{"compound": "Mn5ZrSi8O24", "space_group": "C222", "method": "r2SCAN+U+rVV10", "remark": "the magnetic order is undecided", "magnetization M [Bohr magnetons per atom]": 0.00}
{"compound": "ZrS2", "space_group": "P42/nmc", "method": "optB86b-vdW", "magnetization M [Bohr magnetons per atom]": 0.00}
{"compound": "Sr2FeTcO6", "space_group": "C2/m", "method": "r²SCAN", "magnetization M [Bohr magnetons per atom]": 0.10}
{"compound": "ZrPtSi", "space_group": "P63mc", "method": "r²SCAN", "magnetization M [Bohr magnetons per atom]": 0.00}